Computed values

## ScZrSb in P4/nmm, no. 129, no spin
DFT (r2SCAN) results
density ρ: 6.14 g/cc
cohesive energy of the solid: 4.93 eV/atom
DOS at the Fermi level: 0.901 per eV per atom

## Ag16Cu8PtO4(PO4)7 in P1
DFT (r2SCAN) results
remark: the magnetic order is undecided
maximum on-site magnetic moment: 0.42 μ_B
μ_0M_s: 0.01 T
energy of the lowest non-ferromagnetic order relative to the ferromagnetic state: 0.0 meV per magnetic atom

## Fe₄Ni₃(013) slab in P1̄, no. 2
DFT (r2SCAN) results
surface energy σ: 2.3 J/m^2

## Pd₈Al(411) slab in I4/mmm, no. 139
DFT (r2SCAN) results
surface energy σ: 1.7 J/m^2

## NiOs(102) slab in P4/mmm, no. 123, no spin
DFT (r2SCAN) results
surface energy σ: 2.7 J/m^2

## GdCdPb₂ in P4/mmm, no. 123
DFT (r2SCAN) results
cell volume per atom: 27 A^3/atom

## Sr₂CuF₆ in Cmce, no. 64
hybrid DFT (HSE06) results
calculated smallest direct band-gap energy Eg,dir: 5.95 eV
calculated electronic band gap Eg with SOC included: 5.54 eV

## Hf₂ZrN₂ in R3̄m, no. 166, hydrogen in an interstitial position (Hᵢ)
DFT (r2SCAN) results
interstitial hydrogen binding energy: 0.94 eV
lattice volume expansion due to a single hydrogen interstitial: 1.2 Å3
change in the cell's net magnetic moment due to a single hydrogen interstitial: 0.00 μ_B

## Cu₄Zn₃Ga₂ in P4/mmm, no. 123
DFT (r2SCAN) results
cell volume per atom: 13 A^3/atom

## RhIr₇ in Fm3̄m, no. 225
a learned potential results
lowest energy to swap two atoms with a machine-learned force field (MLFF-optimized cells, not reoptimized by DFT): -0.05 eV
ΔE of the lowest-energy other atomic arrangement vs. the reference crystal by machine-learning force field (minimal cells, or any cell if clearly more stable than the reference, MLFF-relaxed and not DFT-relaxed): -3 meV per atom

## CdZn4Se5 in I-4m2
r²SCAN with spin-orbit coupling results
r²SCAN linear spin-splitting constant α_CBM: 0.01 eV Å
Rashba contribution to the spin texture at the conduction band edge (r2SCAN): 0.00 %
r2SCAN VBM valley splitting: 0.000 meV

## BaSr₂PbF₈(0001) slab in R3̄m, no. 166
DFT (r2SCAN) results
surface energy σ: 0.4 J/m^2

## Ta₃NbRu₂ in Cmmm, no. 65
DFT (r2SCAN) results
density ρ: 14.22 g/cc
E_compound − E_competing phases: -12 meV per atom
cohesive energy of the solid: 7.51 eV/atom
DOS at the Fermi level: 0.36 per eV per atom

## Bi2NiO6 in P42/mnm, start: HSE06
DFT (HSE06) results
HSE06 generalized Kohn–Sham gap underlying the G₀W₀ calculation: 0.63 eV

## CdZn4TeSe4 in Imm2
DFT (r2SCAN) results
Eb (hydrogenic donor): 16.0 meV
effective donor Bohr radius aD: 44.4 angstrom
static permittivity εs in the screened Coulomb potential of a point charge: 10.1

## tetragonal inverse spinel Mg₂SnO₄(110) slab
DFT (r2SCAN) results
ionization energy: 6.0 eV

## C15 HfW₂ in Fd3̄m, no. 227, face: (3 1 1)
DFT (r2SCAN) results
surface energy γ of the (311) face with its energetically favored termination: 2.54 J/m^2
Φ_(311) (most stable termination): 3.79 eV

## spinel Y₂MgSe₄
hybrid DFT (HSE06) results
calculated band-gap energy: 2.2 eV

## NaAu₂Zn₃(101̄0) slab in P6/mmm, no. 191
RPBE results
remark: relaxed again to a volume 10% larger than its try's
C adsorption energy (RPBE): 3.89 eV

## BaCuScSe₃ in Cmcm, no. 63
hybrid DFT (HSE06) results
calculated smallest direct band-gap energy Eg,dir: 1.74 eV
calculated electronic band gap Eg with SOC included: 1.34 eV

## LiCuIn4 in I4/mcm, (110) surface
DFT (r2SCAN) results
r2SCAN energy change on adsorption of CO₂ without dissociation: -0.68 eV

## BaPO3F in P21/c
hybrid DFT (HSE06) results
calculated smallest direct band-gap energy Eg,dir: 7.32 eV

## skutterudite NiSb₃
DFT (r2SCAN) results
density ρ: 7.26 g/cc
E_compound − E_competing phases: 15 meV per atom
cohesive energy of the solid: 3.20 eV/atom
DOS at the Fermi level: 0.63 per eV per atom

## RhPd₅ in P4/mmm, no. 123
r²SCAN+rVV10 results
net spin moment: 0.6 Bohr magnetons per atom